{"formula": "EuSrTi2O6", "sg": "I-42m", "case": "4 GPa", "xc": "PBEsol", "D(E) averaged from about 0.2 eV below to about 0.2 eV above E_F [states/eV per atom]": 1.038, "degree of spin polarisation around E_F [%]": 86.67, "highest spin magnetic moment among all atomic sites [μ_B]": 6.425}
{"formula": "VSe", "sg": "P63/mmc", "case": "biaxially strained by +2% in the (0001) plane", "xc": "LDA", "remark": "not the ground state", "D(E) averaged from about 0.2 eV below to about 0.2 eV above E_F [states/eV per atom]": 1.134, "⟨v_F⟩ [10⁵ m/s]": 2.076, "degree of spin polarisation around E_F [%]": 61.83, "highest spin magnetic moment among all atomic sites [μ_B]": 2.099}